Calculated properties

We ran HSE06@PBE on a (010)-oriented orthorhombic Ga3As2Sb surface (Imm2, #44) (18.5-Å-thick slab) and found that its theoretical min. direct gap is 1.071 eV. We ran DFT (PBE) on Rh2P (Fm-3m) and found that its average DOS within approximately ±0.2 eV of the Fermi level is 0.308 states/eV per atom and its average electron speed at the Fermi level is 8.781 10⁵ m/s. We ran revPBE+D3(BJ) on S(Cl) in NaCl-type CsCl (substitution level 1/16) (remark: doubtful: it includes the strain energy of another functional's geometry) and found that its energy of substitution is 3.46 eV. When Sb(Se) in rhombohedral ordered MnS0.5Se0.5 (R-3m, #166) (substitution level 1/7) is calculated with DFT (PBEsol), the energy of substitution is 1.92 eV. When a neutral P vacancy in WP (P-6m2) (36-atom cell, P-rich) is calculated with DFT (PBEsol), the formation enthalpy is 2.87 eV. We ran DFT (r2SCAN) on tetragonal Ru2Al3 (I4/mmm, #139) and found that its average DOS within approximately ±0.2 eV of the Fermi level is 0.242 states/eV per atom. When Sc substituting for Y in YGaN2 (P-4m2) (1 in 8) is calculated with DFT (PBEsol), the unit-cell parameter a is 3.438 angstrom, the unit cell dimension c is 4.813 angstrom, the mean dopant-site bond length (CN = 4) is 2.084 angstrom and the change in cell volume per atom is -1.476 %. When V(C)^{0} (next to 6 Hf) in trigonal HfTaAlC (P-3m1, #164) (pure-element reservoirs, 32-atom supercell) is calculated with DFT (PBE), the formation enthalpy is 2.98 eV. When a (010)-oriented orthorhombic TaWGe2Si2 surface (Amm2, #38) (9.3-Å-thick slab) is calculated with DFT (PBE), the average DOS within approximately ±0.2 eV of the Fermi level is 0.588 states/eV per atom. When orthorhombic LiBC5 (Amm2, #38) is calculated with DFT (PBE), the ΔHf is -0.24 eV/atom. When a (11-20)-oriented rhombohedral ordered InP0.2As0.8 surface (R3m, #160) (6.4-Å-thick slab) is calculated with DFT (PBEsol), the conduction band minimum below the vacuum level is 4.58 eV. When monoclinic Hf2GeSi3N8 (Cm, #8) is calculated with DFT (PBEsol) (remark: doubtful: the cell and its end members may not have kept one structure), the alloy formation enthalpy from the Imm2 parent compounds Ge3Si3N8 and Hf3Si3N8 is 73.55 meV per atom. We ran DFT (PBE) on monoclinic MgCd2Zn3O6 (C2, #5) and found that its unit-cell parameter a is 10.67 angstrom, its b is 4.787 angstrom, its unit cell dimension c is 6.759 angstrom and its angle β between the conventional lattice vectors a and c is 108.2 degrees. When Mg(Ga) in tetragonal In2GaP3 (I-4m2, #119) (1 in every 5, with -1% equibiaxial strain parallel to (001) in the ordered crystal's frame) is calculated with DFT (r2SCAN) (remark: doubtful: it includes the strain energy of another functional's geometry), the energy of substitution is 0.47 eV. When a neutral S-on-Sn antisite (next to 3 Se) in Sn2Ge2SSe3 (R3m) (32-atom cell) is calculated with DFT (PBE), the mean outward relaxation of the nearest neighbours around the defect is 0.053 angstrom and the max. displacement of host atoms is 0.271 angstrom. When hexagonal ZrNiAl (P-62m, #189) is calculated with DFT (PBE) (remark: doubtful: it includes the strain energy of another functional's geometry), the ΔHf is -0.64 eV/atom.